First-principles data

At the r2SCAN level, As incorporated on the Si sublattice (AsSi) (next to 6 Ni and 4 Si) in ordered NiGe0.25Si0.75 (No. 25) (with 8.33% arsenic) shows a lattice parameter a of 3.200 Å, a b-axis lattice constant of 6.363 Å, a cell parameter along the c axis of 4.689 Å, an average distance from the dopant site to its 10 nearest neighbors of 2.534 Å and a change in average atomic volume of 1.313 %.

At the LDA level, a sheet of Sb2SeTe2 (R3m) (2 layers) shows a cleavage energy Ecl of 0.38 J m-2.

At the rev-vdW-DF2 level, a neutral Si-on-Ge antisite (next to 1 Ge and 3 Si) in Sn3Ge3Si4 (Cm) (30-atom cell, from the pure elements) (remark: doubtful: it includes the strain energy of another functional's geometry) shows a formation enthalpy of 0.08 eV.

According to r2SCAN, Hf incorporated on the Lu sublattice (HfLu) in InLuO8Ta2 (No. 3) (1 of 4 replaced) has a computed largest Eg near the Fermi energy of 4.124 eV and a computed HOMO-LUMO gap of 0.000 eV.

At the PBE+D3 level, a neutral As monovacancy (VAs) in Al3As2P (No. 44) (simulation box of 30 atoms) (remark: doubtful) shows a total magnetization of the cell of 1 μ_B.

At the PBE level, the (001) facet of Te (No. 221) (film thickness 9.6 Å) shows a DOS near EF (about ±0.2 eV) of 0.689 states/eV per atom.

At the MACE-MPA-0 (machine-learned potential) level, the (11-20) surface of Be3CdS2Te2 (R3m) (9.8 Å film) shows a surface energy γ of 0.20 J m-2.

According to r²SCAN+rVV10, Ge2PbSe4Sn (No. 6) has a cell volume per atom of 26.0 Å³/atom.

At the PET-MAD-S 1.6 (machine-learned potential) level, the (010) facet of AsGaInP (No. 8) (film thickness 6.1 Å) shows a surface energy γ of 0.72 J m-2.

According to LAK, AgAuPt (No. 15) (remark: doubtful: it includes the strain energy of another functional's geometry) has an energy of mixing ΔE_mix (reference states: Ag2Au and Pt2Au, both in space group C2/c) of -27.71 meV per atom.

According to PBE, the (010) facet of BiSSbTe2 (No. 12) (film thickness 6.3 Å) has an electron affinity χ of 4.52 eV.

At the rev-vdW-DF2 level, Cs2Pd2PtSe4 (No. 69) shows a computed band gap of 0.98 eV.